Simulation summary

* K3Lu3Se4S2 (C2/m): optB88-vdW (remark: doubtful: it includes the strain energy of another functional's geometry) mixing enthalpy with respect to P-3m1 KLuSe2 and P-3m1 KLuS2 5.045 meV per atom